At the r²SCAN level, the (100) surface plane of La-Au-Ag compound La3AuAg3 in Imm2 (9.3 Å slab) shows a work function Φ of 3.10 eV.
According to vdW-DF-cx, the YNi2SiP (100) surface in I4mm (5.8 Å slab) has a work function Φ of 3.96 eV.
According to GGA-PBEsol, the (100) surface plane of Hf-Co-Ga compound HfCo2Ga5 in I4/mmm (7.8 Å slab) has a work function Φ of 4.57 eV.
At the GGA-PBEsol level, the (100) surface of HfZrTa2Si2 in I4mm (9.5 Å film) shows a work function Φ of 4.12 eV.
At the HSE level, the (11-20) surface plane of palladium nickel antimonide (Pd2NiSb6) in P-31m (13.2 Å slab) shows a work function Φ of 4.68 eV.
According to HISS, the Sc2HfNiCu2Al3 (010) surface in Amm2 (12.0 Å slab) (remark: doubtful: the k-mesh, or the interpolation on it, may be too coarse) has a work function Φ of 3.62 eV.
According to GGA-PBEsol, the (110) surface plane of Ca-Mg-Sc compound Ca3Mg4Sc in P4/mmm (8.0 Å slab) has a work function Φ of 3.28 eV.
At the r²SCAN level, the (100) surface plane of calcium nickel phosphide (CaNi2P4) in Fddd (5.1 Å slab) shows a work function Φ of 4.37 eV.
At the HSE level, the (010) surface plane of Sc-Au-Ag compound Sc6Au5Ag in Cmmm (21.5 Å slab) shows a work function Φ of 3.70 eV.
At the HSE level, a (101)-cut slab of Ca-Cu-Zn compound CaCu4Zn2 (slab thickness of about 8 Å, surface indexed in the ordered cell) shows a work function Φ of 4.25 eV.
At the LDA level, a (100)-cut slab of Ca-Ru-Sn compound CaRuSn (slab thickness of about 9 Å, surface indexed in the ordered cell) shows a work function Φ of 3.84 eV.
According to HSE, the (100) surface plane of Ti-Mo compound Ti4Mo in I4/m (10.7 Å slab) has a work function Φ of 3.75 eV.
According to HISS, the (10-10) surface of TiNiSi in P-62m (15.7 Å film) has a work function Φ of 3.46 eV.
At the r²SCAN level, the (001) surface plane of yttrium nickel arsenide (YNi4As2) in P42/mnm (5.6 Å slab) shows a work function Φ of 4.09 eV.
According to r²SCAN+SOC, the (001) surface plane of Au-Ag-Sn compound Au5Ag6Sn in Immm (18.4 Å slab) has a work function Φ of 4.53 eV.
At the rVV10 level, a (111)-cut slab of Mn-Rh compound Mn3Rh (film thickness ~8 Å) shows a work function Φ of 5.24 eV.
According to r²SCAN, the (100) surface plane of yttrium copper silicide (YCu2Si2) in I4/mmm (7.9 Å slab) has a work function Φ of 4.18 eV.
According to HSE12s, a (001)-cut slab of Mg-Pd-Ga compound Mg2Pd2Ga3 (~12 Å thick, indexed on the ordered crystal's axes, outermost Ga replaced by In) has a work function Φ of 3.93 eV.
At the MGGAC level, a (11-20) film of NiAuIn2 (about 8 Å thick) shows a work function Φ of 4.38 eV.
At the r²SCAN+D3(BJ) level, the (0001) surface of PdCu3 in P63/mmc (8.4 Å film) shows a work function Φ of 4.83 eV.
At the optB88-vdW level, the (010) surface plane of Co-Ni compound CoNi5 in Cmmm (10.4 Å slab) shows a work function Φ of 4.58 eV.
According to HSE, the (11-20) surface of Y2TeS in P63/mmc (6.0 Å film) has a work function Φ of 2.76 eV.
According to r²SCAN+rVV10, the (110) surface plane of Ti-Rh-Pd compound Ti3Rh2Pd in P4/mmm (8.2 Å slab) has a work function Φ of 4.30 eV.
According to GGA-PBEsol, the (11-20) surface plane of Ag-Cu-Zn compound AgCuZn2 in R-3m (5.5 Å slab) has a work function Φ of 4.35 eV.
According to GGA-PBEsol, the (100) surface of Pd3Ni7 in C2/m (19.1 Å film) has a work function Φ of 4.67 eV.
According to HSE, the (001) surface plane of La-Y-Au compound La3Y2Au3 in Immm (10.9 Å slab) has a work function Φ of 2.93 eV.
According to GGA-PBEsol, the full-Heusler ScPd2Sn (110) surface (4.6 Å slab) has a work function Φ of 3.92 eV.
At the rev-vdW-DF2 level, the (010) surface plane of Nb-Al compound Nb5Al in Cmmm (20.4 Å slab) shows a work function Φ of 4.95 eV.
At the HSE level, the (110) surface plane of gold tin antimonide (Au3Sn2Sb2) in C2/m (4.0 Å slab) shows a work function Φ of 4.35 eV.
At the HISS+SOC level, the (110) surface of La2InGa in P4/mmm (8.0 Å film) shows a work function Φ of 3.47 eV.
At the HSEsol level, the (10-10) surface of PdNiIn3 in P-3m1 (3.8 Å film) shows a work function Φ of 4.22 eV.
At the LDA level, the (110) surface of MgTiIrGa in F-43m (19.7 Å film) shows a work function Φ of 4.15 eV.